Computed values

formula  symmetry  case  theory  remark  result
HgBa2Te2F2  P-4m2  -  r2SCAN+rVV10  -  field gradient Vzz (Hg) -2.05 ×10²¹ V/m²; field gradient's asymmetry (Hg) 0.00
Na3Np2VN6  C2/m  -  r2SCAN shifted to the HSE06 gap  -  refractive index at 589 nm 1.70
VTe2/ML Bi2Se3  -  -  r2SCAN+rVV10 with HSE06 band edges  this method failed a lab check: a barrier's change between two contacts, against spectra  electron barrier -0.551 eV
ZrScY  C2/m  -  DFT-r2SCAN  -  field gradient Vzz (Zr) 4.11 ×10²¹ V/m²; field gradient's asymmetry (Zr) 0.08; quadrupole coupling size (Zr) 17.5 MHz; highest NQR line (Zr) 5.24 MHz
selenium monosulfide  P1  -  r2SCAN+rVV10  -  rms displacement along one axis at 298 K (Se) 0.141 Å; rms displacement along one axis at 298 K (S) 0.145 Å
monoclinic hafnium dioxide  P2_1/c  O–Nb complex (O_i–Nb_Hf)  DFT-HSE06  Nb_Hf–O_i(+1) is lower with its parts further apart  transition level above valence band (+2/+1) 0.87 eV; transition level below conduction band (+2/+1) 4.85 eV; transition level above valence band (+1/-1) 2.09 eV; transition level below conduction band (+1/-1) 3.63 eV
AuPtPdBa6  P-31c  -  DFT-r2SCAN  -  field gradient Vzz (Pt) -1.26 ×10²¹ V/m²; field gradient's asymmetry (Pt) 0.00; field gradient Vzz (Au) -1.29 ×10²¹ V/m²; field gradient's asymmetry (Au) 0.00
Fe(110)/ML BiOI  -  -  r2SCAN+rVV10 with HSE06 band edges  this method failed a lab check: a barrier's change between two contacts, against spectra  electron barrier -0.684 eV
FePt4  R-3m  -  r2SCAN with spin–orbit coupling  -  magnetic anisotropy constant -2.20 MJ/m³; magnetic anisotropy energy -1.0 meV per magnetic atom
KSnSO4F  P-1  -  DFT-r2SCAN  -  rms displacement along one axis at 0 K (K) 0.063 Å; rms displacement along one axis at 0 K (Sn) 0.045 Å; rms displacement along one axis at 0 K (S) 0.049 Å; rms displacement along one axis at 0 K (O) 0.072 Å; rms displacement along one axis at 0 K (F) 0.070 Å
Cu2CoGa  F-43m  -  r2SCAN with spin–orbit coupling  -  magnetic anisotropy constant 0.14 MJ/m³; magnetic anisotropy energy 0.042 meV per magnetic atom
ZnIr4  I4/m  -  DFT-r2SCAN  -  field gradient Vzz (Ir) 7.37 ×10²¹ V/m²; field gradient's asymmetry (Ir) 0.75; quadrupole coupling size (Ir) 145 MHz; highest NQR line (Ir) 79.2 MHz